First-principles data

Calculations on Ag1 Ca1 Sn1 (Imm2, #44) with r²SCAN yield a ΔE_f of -0.57 eV/atom.
Calculations on Sr2ScZrO6 (P21/c) with r²SCAN yield a ΔE_f of -3.30 eV/atom.
Calculations on F2 Np1 O6 P2 (C2/m, #12) with r²SCAN+rVV10 yield a ΔE_f of -2.92 eV/atom.
Calculations on Ni2 S3 Ti1 (P21/m, #11) with r²SCAN+rVV10 yield a ΔE_f of -0.87 eV/atom.
Calculations on C6H14F4HfN2O2 (C2/c, #15) with r²SCAN+rVV10 yield a ΔE_f of -0.97 eV/atom.
With r²SCAN, we obtain for natrochalcite NaCu2H3S2O10 a ΔE_f of -1.33 eV/atom.
Calculations on B4 K2 O7 (P-1, #2) with r²SCAN yield a ΔE_f of -2.57 eV/atom. Measurements on B4 K2 O7 (phase not stated) find a formation enthalpy of -3326.3 kJ/mol (298 K).
With r²SCAN, we obtain for P1 Pd2 Sr1 (Pnma, #62) a ΔE_f of -0.84 eV/atom.